Simulation summary

- the reaction SiCl3N(C(CH3)(NCH(CH3)2))(CH(CH3)2)* → iPr-amd* + SiCl3* on Co/Si-terminated CoSi(100), iPr-amd: N,N'-diisopropylacetamidinate: harmonic transition-state theory on r2SCAN+rVV10//rev-vdW-DF2 (remark: the same calculation in rev-vdW-DF2 missed its lab check on barriers; a lower, chelated state may have been missed; only an estimate, as no saddle converged; the slab's lower magnetic state isn't used; further bonds break past the saddle) log10 of the rate constant of the forward reaction in s⁻¹ at 200 °C 3.2, log10 of the rate constant of the forward reaction in s⁻¹ at 300 °C 4.5, log10 of the rate constant of the forward reaction in s⁻¹ at 400 °C 5.5
- zinc-blende boron nitride, Fe_B defect, charge-state-specific ground-state geometry: r2SCAN (remark: not checked against measurements) elastic dipole P at charge 0, with Pij = P δij (positive for expansion of the host) 24.9 eV
- amorphous InGaZnO4 of low density (5.53 g/cm³), O atom (bonded to 3 In and 1 Zn; 3.28 Å from the defect) at an O vacancy (charge +2; the missing O was bonded to 2 Ga and 3 Zn; nearest metals Zn at 2.1 Å, Ga at 2.2 Å, Zn at 2.4 Å, Zn at 2.4 Å and Ga at 2.8 Å): LAK on r2SCAN geometries (remark: such values missed their lab check; a learned potential made the glass; includes a lasting rearrangement of the glass) ¹⁷O quadrupole coupling constant (C_Q) 1.49 MHz
- clean Si-Co-Si trilayer-terminated CoSi2(111), O atom (bonded to 2 Si of the surface) of reacted O3 (split into 2 × O (on Si) and O (on Co and Si)), adsorbate coverage of 0.91 per nm²: RPBE ΔSCF on r2SCAN+rVV10 geometries (remark: not checked against measurements; other products may be lower) O 1s core-electron binding energy shift (ΔCEBE) from O-bound O in O3 vapor, vacuum-referenced by adding the adsorbate-free surface's work function -5.63 eV
- elementary step ScI3* + AlH2* → AlH2I* + ScI2* on Al/Sc-terminated Al3Sc(111): harmonic transition-state theory on optB88-vdW//rev-vdW-DF2 (remark: the same calculation in rev-vdW-DF2 missed its lab check on barriers) log10 of the forward rate constant in site⁻¹ s⁻¹ at 200 °C and unit coverages -1.8, log10 of the forward rate constant in site⁻¹ s⁻¹ at 300 °C and unit coverages 0.7, log10 of the forward rate constant in site⁻¹ s⁻¹ at 400 °C and unit coverages 2.4, log10 of the reverse rate coefficient in s⁻¹ per surface site at 300 °C, for unit coverages of the reacting species 10.4
- Mo(110) (clean surface), MoCl5 adsorbed on a full inhibitor layer of butylamine (bound by BuNH2 → C4H10N* + ½ H2; 5.9 per nm²), surface cell area 1.54 nm², p = 10 Pa: transition-state theory on optB88-vdW//r2SCAN+rVV10 (remark: not checked against measurements; each molecule is taken to wait as the bound ion; it binds more strongly between the inhibitors; the adsorbed precursor is ionized, so this holds only at about one per cell; with estimated vibrations) base-10 logarithm of the equilibrium fractional coverage of the intact adsorbate at 400 °C, without reactions -2.2
- TaCl5 adsorbed on α-quartz SiO2(0001) with 9.7 geminal silanols per nm², coverage 0.70 per nm², intact: HSE06-D3//r2SCAN+rVV10 (remark: the same calculation in r2SCAN+rVV10 missed its lab check) adsorption energy (negative if bound) -1.04 eV
- pristine monoclinic HfO2(001), etch step HF(g) → F (on 2 Hf) + H (on 1 O) (HF splitting its H-F bond, starting over Hf and O), in-plane supercell area: 1.06 nm2: rev-vdW-DF2//r2SCAN+rVV10 (remark: not checked against measurements; other bonds change too; the surface is metastable, as it has a lower form) reaction energy of the same dissociation from separated reactants to the lowest-energy product found (bonding may differ from the equation) -2.82 eV